transition-state theory on rev-vdW-DF2//r2SCAN+rVV10 run on bare Ru(0001) surface, HfCl4 adsorbed on a full inhibitor layer of N,N-dimethylaniline (bound by PhNMe2 → C8H10N* + ½ H2; 1.9 per nm²), less one molecule per cell,, supercell area 1.57 nm², p_gas = 10 Pa (remark: not checked against measurements; with estimated vibrations) finished: log10 θeq of the intact molecule at 250 °C, neglecting reactions = 0.0
transition-state theory on rev-vdW-DF2//r2SCAN+rVV10 run on bare Mo(110) surface, triethylaluminium adsorbed on a full inhibitor layer of (dimethylamino)trimethylsilane (bound by SiMe3(NMe2) → SiC5H14N* + ½ H2; 2.0 per nm²), less one molecule per cell,, supercell area 1.54 nm², p_gas = 10 Pa (remark: not checked against measurements; with estimated vibrations) finished: log10 θeq of the intact molecule at 250 °C, neglecting reactions = 0.0
transition-state theory on rev-vdW-DF2//r2SCAN+rVV10 run on OH-terminated amorphous SiO2 (4.1 OH nm⁻²), tetrakis(dimethylamido)hafnium adsorbed on a full inhibitor layer of 1,3-diisopropylimidazol-2-ylidene (bound by IiPr + H* → C9H17N2*; 0.7 per nm²), supercell area 1.45 nm², p_gas = 10 Pa (remark: not checked against measurements; one patch of a glass that a learned potential made; the slab has a lower form; with estimated vibrations) finished: log10 θeq of the intact molecule at 250 °C, neglecting reactions = -7.5
transition-state theory on rev-vdW-DF2//r2SCAN+rVV10 run on OH-terminated amorphous HfO2 (6.7 OH nm⁻²), (cyclopentadienyl)tris(dimethylamido)hafnium adsorbed on a full inhibitor layer of (dimethylamino)trimethylsilane (bound by SiMe3(NMe2) + H* → SiC3H9* + C2H7N; 2.5 per nm²), less one molecule per cell,, supercell area 1.19 nm², p_gas = 10 Pa (remark: not checked against measurements; one patch of a glass that a learned potential made; with estimated vibrations) finished: log10 θeq of the intact molecule at 250 °C, neglecting reactions = -6.9
transition-state theory on r2SCAN+rVV10 run on amorphous Ta2O5 with 4.7 OH per nm², H2O adsorbed on a full inhibitor layer of acetic acid (bound by AcOH + OH* → C2H3O2* + H2O; 3.9 per nm²), 1.27 nm² cell, gas at 10 Pa (remark: this method missed its lab check on layers' densities and losses; includes a rearrangement of the surface; one patch of a glass that a learned potential made; the reference surface relaxed to a lower form; the slab has a lower form) finished: log10 θeq of the intact molecule at 250 °C, neglecting reactions = -2.7
transition-state theory on optB88-vdW//r2SCAN+rVV10 run on hydroxylated m-ZrO2(-111) with 4.5 × 10¹⁴ bridging OH/cm², MoO2Cl2 adsorbed, supercell area 1.33 nm², p_gas = 10 Pa (remark: not checked against measurements; includes a rearrangement of the surface) finished: log10 θeq of the intact molecule at 250 °C, neglecting reactions = 0.0
transition-state theory on r2SCAN+rVV10 run on amorphous Al2O3 with 7.2 OH per nm², MoCl5 adsorbed on a full inhibitor layer of hexanethiol (bound by HexSH + OH* → C6H13S* + H2O; 4.5 per nm²), 1.11 nm² cell, gas at 10 Pa (remark: not checked against measurements; one patch of a glass that a learned potential made; the adsorbed precursor has a lower state, perhaps behind a barrier; the slab has a lower form; with estimated vibrations) finished: log10 θeq of the intact molecule at 400 °C, neglecting reactions = -9.5
transition-state theory on HSE06-D3(BJ)//r2SCAN+rVV10 run on amorphous Si3N4 with 4.3 NH2 and 4.3 NH per nm², ZrCl4 adsorbed, 1.16 nm² cell, gas at 10 Pa (remark: not checked against measurements; one patch of a glass that a learned potential made; the slab has a lower form) finished: log10 θeq of the intact molecule at 250 °C, neglecting reactions = 0.0